DFT results

* bulk diffusion of S in Cu: DFT-r2SCAN (remark: this method missed its lab check) diffusion activation energy Q, including any defect formation 1.47 eV